DFT results

PBEsol predicts that LaAlPbGe [P3m1] has a formation energy of -0.3 eV/atom.
MACE-MPA-0 (machine-learned potential) gives Hf4MoPd [P4/mmm] (remark: without LO-TO splitting) a highest optical phonon frequency at Γ of 142 cm-1.
PBEsol predicts that ordered AlP0.5As0.5 [P-6m2] has a calculated band gap E_g of 0.0 eV.
PBEsol predicts that the (110) face of Ti4FeZn [P4/mmm] (thickness t = 8.3 Å) has a DOS within ~0.2 eV of E_F of 1.075 states/eV per atom, a spin polarisation in the vicinity of the Fermi level of 18.77 % and a largest local spin magnetic moment μ_spin of 0.495 μB.
HSEsol+SOC gives IrZnGa4 [I4/mcm] a DOS within ~0.4 eV of E_F of 0.348 states/eV per atom.
HISS gives the (100) face of TlInF3 [I4/mmm] (thickness t = 8.6 Å) a calculated band gap E_g of 3.9 eV.
PBEsol predicts that Sc5AgSe4S4 [Imm2] has an energy relative to the composition-weighted average of Sc5AgS8 and Sc5AgSe8 in their F-43m forms of 2.007 meV/atom.
HSE06 predicts that the (10-10) face of WPt5 [R32] (thickness t = 6.9 Å) has a calculated band gap E_g of 0.0 eV.
HSE06 gives a neutral K interstitial in K3BiAs6Se12 [P-3] (44-atom cell, from the pure elements) (remark: doubtful: it includes the strain energy of another functional's geometry) a formation enthalpy of 0.2 eV.
r2SCAN gives the (110) face of RhPdZnGa [F-43m] (thickness t = 17.0 Å) a work function φ of 4.9 eV.
r2SCAN gives neutral antisite aluminum on the silver sublattice in CoAgAl2 [Fm-3m] (32 atoms/cell) a DOS within ~0.4 eV of E_F of 0.531 states/eV per atom.
PBEsol gives Mg4Y3Cu2 [C2/m] a formation energy of -0.1 eV/atom.